First-principles data

Compound, Symmetry, System, observed, Theory, Remark, Formation enthalpy [eV]
cuprous oxide, "Pn-3m, cubic", "neutral Va_O defect, Cu-rich environment, 24 atoms per supercell", -, PBEsol, -, 1.0
zinc chromite, "Fd-3m, cubic", "neutral Va_O defect, pure-element reservoirs, 28-atom supercell", -, PBEsol, not the ground state, 4.8
CuRh2Se4, "I4_1/amd, tetragonal", "neutral Rh_Se defect, pure-element reservoirs, 28-atom supercell", -, PET-OMat-S (machine-learned potential), -, 2.9
SnSi4Ge5, I-4m2, "neutral Ge vacancy (site 1 of 3), 30-atom cell, from the pure elements", -, PET-MAD-S 1.6 (machine-learned potential), -, 1.5
PbAl2SnO6, "R3, rhombohedral", "neutral Va_Sn defect, pure-element reservoirs, 40-atom supercell", -, PBE, -, 4.7
ZrSnS2Se2, Pm, "neutral Sn-on-Se antisite (next to 2 Sn and 1 Zr), 24-atom cell, from the pure elements", -, PBE, doubtful: it includes the strain energy of another functional's geometry, 0.6
LaAlSi, "I4_1md, tetragonal", "neutral Va_Al defect, pure-element reservoirs, 30-atom supercell", -, PBE, -, 1.2
FeNiB2, Amm2, "neutral B vacancy (site 1 of 2), 24-atom cell, from the pure elements", -, r²SCAN, doubtful: it includes the strain energy of another functional's geometry, 1.3
α-Ti, P63/mmc, "neutral Ti vacancy, 36-atom cell, from the pure elements", Ti (P63/mmc): vacancy formation energy 1.27 eV, r²SCAN, -, 2.4
ScGa2AlO6, R3, "neutral Ga vacancy (site 2 of 2), 40-atom cell, from the pure elements", -, PET-OMat-S (machine-learned potential), -, 7.9
ZrSn2S6, -, "neutral Va_S defect (next to 2 Sn and 1 Zr) in a sheet, pure-element reservoirs, 27-atom supercell", -, PBEsol, -, 1.6
SiGe, "P3m1, trigonal", "neutral Si_Ge defect (next to 3 Ge and 1 Si), Ge-rich environment, 32 atoms per supercell", -, PET-OMat-S (machine-learned potential), -, -0.1
Ti2CuAl, Pmmm, "neutral Al-on-Cu antisite, 32-atom cell, from the pure elements", -, r²SCAN, doubtful: it includes the strain energy of another functional's geometry, -0.7
WSSe, "P-3m1, trigonal", "neutral Va_Se defect, pure-element reservoirs, 24-atom supercell", -, LDA, doubtful: it includes the strain energy of another functional's geometry, 3.1
WMoSSe3, P3m1, "neutral W vacancy, 24-atom cell, from the pure elements", -, PET-OMat-S (machine-learned potential), doubtful: it includes the strain energy of another functional's geometry, 4.7
Mo4SSe7, "P3m1, trigonal", "neutral H_i defect, pure-element reservoirs, 36-atom supercell", -, PET-OMat-S (machine-learned potential), doubtful: it includes the strain energy of another functional's geometry, 0.6
Mg3ZnO4, Pm-3m, "neutral O vacancy (next to 4 Mg and 2 Zn), 32-atom cell, from the pure elements", -, PBE+D3(BJ), doubtful: it includes the strain energy of another functional's geometry, 5.7
Ga4P2SbAs, I-4, "neutral Ga-on-As antisite, 40-atom cell, from the pure elements", -, r²SCAN, -, 2.2
TiCrCo4, "F-43m, cubic", "neutral Ti_Co defect, pure-element reservoirs, 24-atom supercell", -, PBE, -, -0.2
Co4Al3Fe, "Im-3m, cubic", "neutral Co_Al defect, pure-element reservoirs, 32-atom supercell", -, PBEsol, doubtful: it includes the strain energy of another functional's geometry, 1.9
diamond-cubic germanium, -, "neutral Ge_i defect, pure-element reservoirs, 32-atom supercell", -, PBEsol, doubtful: it includes the strain energy of another functional's geometry, 3.2
PdAuSn8, "C2, monoclinic", "neutral Va_Sn defect (site 1 of 2), pure-element reservoirs, 30-atom supercell", -, SevenNet-0 (machine-learned potential), -, 0.3
SnSi7C8, Pm, "neutral C vacancy (site 6 of 8), 32-atom cell, from the pure elements", -, PET-OMat-S+D3(BJ) (machine-learned potential), -, 3.6
BiInO3, R32, "neutral Bi-on-In antisite, 30-atom cell, from the pure elements", -, PET-OMat-S (machine-learned potential), -, 0.8
MnPdAs, "P31m, trigonal", "neutral Va_As defect (next to 3 Mn and 6 Pd), pure-element reservoirs, 27-atom supercell", -, SCAN, doubtful: it includes the strain energy of another functional's geometry, 0.7
InGaS3, "R3c, rhombohedral", "neutral Va_Ga defect, pure-element reservoirs, 40-atom supercell", -, r2SCAN+rVV10, -, 5.0
CdZnSSe, "P3m1, trigonal", "neutral Se_S defect, 36-atom supercell, -1.5% in-plane biaxial strain, (0001)-oriented in the ordered crystal's frame, pure-element reservoirs", -, LDA, -, 0.3
Zr6CN5, P2/m, "neutral C-on-N antisite (site 2 of 3), 24-atom cell, from the pure elements", -, r²SCAN, doubtful: it includes the strain energy of another functional's geometry, 1.6
GaAl2N3, "P6_3mc, hexagonal", "neutral Va_N defect (next to 1 Al and 3 Ga), pure-element reservoirs, 48-atom supercell", -, PET-OMat-S (machine-learned potential), -, 3.1
La3Si3Sb, "P-6m2, hexagonal", "neutral Si_Sb defect, pure-element reservoirs, 28-atom supercell", -, LDA, -, -0.1
ZrTiSi4, "Amm2, orthorhombic", "neutral Va_Si defect (site 4 of 4), pure-element reservoirs, 30-atom supercell", -, LDA, doubtful: it includes the strain energy of another functional's geometry, 1.9
GaAlNP, "R3m, rhombohedral", "neutral P_Al defect, pure-element reservoirs, 28-atom supercell", -, PBE+D4, doubtful: it includes the strain energy of another functional's geometry, 1.7